DFT results

LiHf₂N₃ (P3̄m1)
functional: PBEsol
mean atomic volume: 11.4 A^3/atom

SnPb2SiO8 (C2/m)
functional: r2SCAN
bulk elastic modulus: 181 GPa

Hg₂Zn₄S₃Se₃ (P3m1)
functional: PET-OMAD-S (machine-learned potential)
formation energy: -0.53 eV/atom

ordered Mg₀.₅Zn₀.₅Se₀.₇₅Te₀.₂₅ (Cm)
functional: r2SCAN
ρ_calc: 5.009 g/cm³
nearest-neighbor distance averaged over all atoms: 2.529 Å
unit-cell parameter a: 13.75 Å
unit-cell parameter b: 3.927 Å
length of lattice vector c: 6.886 Å
angle between the a and c axes of the conventional cell: 104.1 °

K₂GaF₅ (P4/mmm)
functional: HSE06
elastic modulus C33: 107.5 GPa
elastic modulus C44: 6.36 GPa
Poisson's ratio from the Hill-averaged bulk and shear moduli: 0.301
v_L (polycrystal): 3.768 km/s
transverse wave speed c_T in a polycrystalline solid: 2.011 km/s
Θ_D (elastic): 257.4 K

Sr2ZnCuAs2 (P-6m2)
functional: PBEsol
basal-plane ρλ: 16.39 10⁻¹⁶ Ω m²
bulk resistivity × MFP, c direction: 105.4 10⁻¹⁶ Ω m²
Poisson's ratio from the Hill-averaged bulk and shear moduli: 0.247
v_L (polycrystal): 4.291 km/s
transverse wave speed c_T in a polycrystalline solid: 2.487 km/s
Θ_D (elastic): 291.1 K

ZrIr₂Zn (P4/mmm)
functional: MACE-MPA-0 (machine-learned potential)
formation energy: -0.65 eV/atom

AgAlSnSe₄ (I4̄)
functional: PBEsol
remark: doubtful
direction-averaged optical dielectric constant: 8.878
directionally averaged lattice thermal conductivity κ_L at 300 K: 2.127 W m⁻¹ K⁻¹
lattice thermal conductivity perpendicular to the c axis at 300 K: 1.986 W m⁻¹ K⁻¹
lattice thermal conductivity parallel to c (300 K): 2.410 W m⁻¹ K⁻¹
direction-averaged lattice contribution to the thermal conductivity at 300 K with every element isotopically pure: 2.146 W m⁻¹ K⁻¹
long-wavelength refractive index n_∞ averaged over polarisation directions: 2.980

Mo3STe5 (P3m1)
functional: HSE06
remark: doubtful: it includes the strain energy of another functional's geometry
formation energy: -0.18 eV/atom

layered lithium niobite
functional: PBEsol
unit-cell parameter a: 2.891 Å
length of lattice vector c: 10.39 Å
ρ_calc: 5.821 g/cm³
nearest-neighbor distance averaged over all atoms: 2.110 Å
average distance between Li and its 6 nearest neighbours: 2.105 Å
measured: a = 2.906, c = 10.447 Å (hexagonal, X-ray powder diffraction)

SnPtS₂Te₂ (P2/m), -3.6% uniaxial strain along [100]
functional: r²SCAN+rVV10+SOC
DOS within ~0.2 eV of E_F: 0.095 states/eV per atom
strain energy per atom: 2.203 meV per atom
longitudinal stress in uniaxial tension (+) or compression (−): -0.712 GPa

Ba₂SbZnN (P4/mmm)
functional: HSE06
arithmetic mean of the Voigt and Reuss shear moduli: 28.07 GPa
modulus of elasticity (Hill average): 69.29 GPa
elastic modulus C11: 87.93 GPa
elastic modulus C12: 12.92 GPa
elastic modulus C13: 21.06 GPa
elastic modulus C33: 109.1 GPa

BaNi₂As₂ (P3̄m1)
functional: r2SCAN
formation energy: -0.62 eV/atom

BaZnGeSi₂ (I4̄m2)
functional: rev-vdW-DF2
mean atomic volume: 22.0 A^3/atom

AgZnSbO₄ (I4̄)
functional: PBEsol
elastic modulus C44: 15.48 GPa
Poisson's ratio from the Hill-averaged bulk and shear moduli: 0.374
v_L (polycrystal): 3.195 km/s
transverse wave speed c_T in a polycrystalline solid: 1.433 km/s
Θ_D (elastic): 190.4 K

Ta8Al (I4/mmm), +1% biaxial strain in the (001) plane, other dimensions held
functional: PET-OMAD-S (machine-learned potential)
strain energy per atom: 3.994 meV per atom
average in-plane normal stress (+ tensile, − compressive): 3.580 GPa

ScCu₃ (Fm3̄m)
functional: HSE06
DOS within ~0.2 eV of E_F: 0.533 states/eV per atom
average Fermi velocity: 6.345 10⁵ m/s

HfNbTa2C4 (P2/m)
functional: r2SCAN
e-ph coupling constant: 0.782
electron MFP at 300 K: 4.191 nm

Pt₂AgAu (P2/m)
functional: LDA
formation energy: -0.03 eV/atom

K₂HfH₆ (P6̄2m), +0.5% biaxial strain in the (0001) plane
functional: HSE06
calculated lowest direct bandgap: 5.254 eV

Sr₂CdSn₃ (Cm)
functional: BEEF-vdW
calculated E_gap: 0.00 eV

Ta₅Mn (P4/mmm)
functional: HSE06
calculated E_gap: 0.00 eV

Fe₅NiGa₂ (I4/mmm), -3% biaxial strain in the (100) plane, other dimensions held
functional: r²SCAN+rVV10
magnetic moment per atom: 1.54 μB per atom

Ba₂PbV₆O₁₈ (C222)
functional: HISS
bulk elastic modulus: 57 GPa